Computed values

r2SCAN+rVV10 predicts that CdBiO2F in P21/m, no. 11 has a hole effective mass along b of 1.1 m0, a hole mass 8° off [101] of 1.9 m0 and a hole effective mass at 24° from the a axis of 3.0 m0. r2SCAN+U+rVV10 gives NaHgMnCl6 in C2/c a hole mass 5° off [101] of 14 m0, a hole effective mass along b of 21 m0 and a hole effective mass at 22° from the a axis of 23 m0. DFT (r2SCAN) predicts that Cr2PmNaO8 in I-4m2, no. 119 has a hole effective mass in the ab plane of 4.2 m0 and a c-axis hole mass m_h,c of 10 m0. DFT (r2SCAN) predicts that SrLa5F17 in P1 has a hole effective mass at 2° from the c axis of 1.9 m0, a hole effective mass at 12° from the b axis of 14 m0 and a hole effective mass at 12° from the normal to the bc plane of 19 m0. DFT (r2SCAN) predicts that PtKRbC2 in P3m1, no. 156 has a c-axis hole mass m_h,c of 0.16 m0. r2SCAN+U+rVV10 predicts that CdMnBr4 in P2/m has a hole effective mass along b of 0.61 m0, a hole effective mass at 9° from the c axis of 10 m0 and a hole effective mass at 9° from the normal to the bc plane of 14 m0. r2SCAN+rVV10 predicts that ordered Cs1.5K0.5CuCl3 in P-3m1, no. 164 has a hole effective mass in the ab plane of 9.2 m0. r2SCAN+rVV10 predicts that C13H9AgN4O3 in Cc, no. 9 has a hole effective mass at 2° from the normal to the bc plane of 23 m0, a hole effective mass along b of 32 m0 and a hole effective mass at 2° from the c axis of 38 m0.